Calculated properties

1. LaPdSb [F-43m]: SCAN+rVV10 ΔHf -1.25 eV atom⁻¹
2. Ti4STe7 [P3m1]: r²SCAN+rVV10 ΔHf -0.81 eV atom⁻¹